MgIrRhAl (space group F-43m) by rev-vdW-DF2 (remark: without LO-TO splitting) => highest phonon wavenumber at q = 0 (without LO–TO splitting) 351 cm^-1
ordered HgS0.4Te0.6 (space group Imm2) by Stillinger-Weber (force field) => Voigt–Reuss–Hill shear modulus 16.88 GPa, Hill Young's modulus E_H 45.55 GPa, Poisson's ratio (Voigt–Reuss–Hill average) 0.350, aggregate compressional wave velocity V_P 3.012 km s⁻¹, isotropic aggregate V_S 1.448 km s⁻¹, Debye temperature Θ_D from the average sound velocity 156.1 K